At the r²SCAN level, Fe4Ge4Ti3 in Immm shows a theoretical band gap of 0.00 eV.

According to r²SCAN, Y2RhGa in P21/m has a states at the Fermi level per eV per atom of its element (Y 4d) of 0.82, a states at the Fermi level per eV per atom of its element (Rh 4d) of 0.44, a states at the Fermi level per eV per atom of its element (Ga 4s) of 0.054 and a states at the Fermi level per eV per atom of its element (Ga 4p) of 0.97.

At the r²SCAN level, GaLa2Pd5 in I4mm shows a unscreened plasma energy of free electrons of 2.83 eV, a least unscreened plasma energy over polarisations of 2.37 eV, a lowest plasmon of 11.51 eV, a plasmonic quality −ε1/ε2 at 633 nm of 0.05, a sunlight absorbed by an opaque piece of 46 % and a daylight through a 10 nm film of 33 %.

According to r2SCAN+U, ClFeO4Se in P4/nmm has a nearest neighbours (Se–O) of 1.64 Å, a nearest neighbours (Fe–O) of 1.99 Å and a nearest neighbours (Fe–Cl) of 2.33 Å.

According to r2SCAN+rVV10, CsSe3Ti in P-1 has a mean Bader basin volume (Cs) of 37.5 Å³, a mean Bader basin volume (Ti) of 10.5 Å³ and a mean Bader basin volume (Se) of 35.3 Å³.

According to HSE, C10H18CoN2O8 in P21/c has a theoretical least direct gap of 4.33 eV.

At the r²SCAN level, Pd2Au7 in P-31m shows an elastic constant (C11) of 206 GPa, an elastic constant (C12) of 141 GPa, an elastic constant (C13) of 135 GPa, an elastic constant (C33) of 219 GPa, an elastic constant (C44) of 26.5 GPa and an elastic constant (C15) of 11.8 GPa.

According to r²SCAN, B2Fe7Y3 in R-3m has a mean Bader basin volume (Y) of 14.8 Å³, a mean Bader basin volume (Fe) of 15.0 Å³ and a mean Bader basin volume (B) of 10.5 Å³.